Calculated properties

HSE06 ΔSCF on r²SCAN geometries predicts that a Ga atom (neighbours O at 1.80, 1.83, 1.89 and 1.91 Å; nearest metal Ga at 3.01 Å) in amorphous In-Ga-Zn oxide (In:Ga:Zn = 1:4:1) (defect-free, quenched sample 6) (remark: not checked against measurements; a learned potential made the glass) has a gallium 2p core-level binding energy minus its mean value in the film without defects of 0.22 eV. LAK ΔSCF on r²SCAN geometries predicts that a Ga atom (neighbours O at 1.90, 1.90, 1.95 and 2.05 Å; H at 1.66 Å; nearest metal Ga at 2.86 Å; 1.66 Å from the defect) at an O vacancy holding two H (charge 0; as two H on metals; the missing O was bonded to 3 Ga; nearest metals Ga at 2.0 Å, Ga at 2.1 Å, Ga at 2.5 Å, Ga at 3.4 Å and In at 3.5 Å) in amorphous In-Ga mixed oxide with a molar In-to-Ga ratio of 1:5 (remark: not checked against measurements; a learned potential made the glass) has a gallium 2p core-level binding energy minus its mean value in the film without defects of -0.23 eV.